Ti8SiC3 [R-3m] was studied in HSEsol, where its density of states within about 0.4 eV of the Fermi level equals 0.421 states/eV per atom.
Y substituting for Zr in Zr6GaBi [Pm-3] (1 in 24) was studied in MACE-MPA-0 (machine-learned potential), where its substitution energy equals 0.3 eV.
In experiments on VO2 (monoclinic, P21/c), the formation enthalpy is -718 kJ/mol (298 K). the vanadium oxide VO2 [I4/m] was studied in SOGGA (remark: doubtful: it includes the strain energy of another functional's geometry), where its energy of formation equals -2.4 eV/atom.
Within HSE, a neutral Ge vacancy (VGe) (next to 2 C and 2 Si) in Ge5Si9C2 [Pmm2] (32-atom cell) is found to have a density of states within about 0.4 eV of the Fermi level of 0.093 states/eV per atom.
V2Ni3 [Cmcm] was studied in GGA-PBEsol, where its net moment equals 0.2 μB/atom.
Within PET-OMAD-S (machine-learned potential), Li2AgPSe4 [I-42m] is found to have a shear modulus (Hill average) of 10.89 GPa, a Young's modulus (Hill average) of 29.62 GPa, an elastic constant C11 of 51.18 GPa, an elastic constant C12 of 35.08 GPa, an elastic constant C13 of 27.96 GPa and an elastic constant C33 of 39.65 GPa.
Within N12, a neutral Pt vacancy (12-fold site) in MgPt5Ga [P4/mmm] (28-atom cell, from the pure elements) (remark: doubtful: it includes the strain energy of another functional's geometry) is found to have a defect formation energy of 1.3 eV.
A S dopant on a B site (SB) (site 2 of 3) in yttrium boride YB4 [P4/mbm] (6.25% S) was studied in HISS, where its density of states within about 0.4 eV of the Fermi level equals 0.131 states/eV per atom.
the scandium telluride Sc3Te4 [Cmmm] was studied in r2SCAN+SOC, where its density of states within about 0.4 eV of the Fermi level equals 0.408 states/eV per atom.
Within GGA-PBEsol, a (001)-oriented film of iron nickel germanide Fe5Ni6Ge (about 10 Å thick (on the ordered crystal's own axes)) is found to have a work function of 4.7 eV.
A (101)-oriented surface of Hf-Ti-Rh compound Hf2TiRh3 [P4/mmm] (8.8 Å film) was studied in r²SCAN, where its density of states within about 0.2 eV of the Fermi level equals 0.840 states/eV per atom.
A (101)-oriented surface of barium rhodium germanide BaRh2Ge2 [I4/mmm] (3.9 Å film) was studied in r²SCAN, where its work function equals 4.3 eV.